Simulation summary

Calculations on a Ga atom (bonded to 5 O; 3.60 Å from the defect) at an O vacancy (charge 0; the missing O was bonded to 2 In, 1 Ga and 1 Zn; nearest metals In at 2.1 Å, Zn at 2.2 Å, In at 2.3 Å, Ga at 2.4 Å and Zn at 3.3 Å) in amorphous InGaZnO4 with HSE06 on r2SCAN geometries (remark: such values missed their lab check; a learned potential made the glass) yield a ⁷¹Ga NMR quadrupolar coupling parameter C_Q of -17.0 MHz.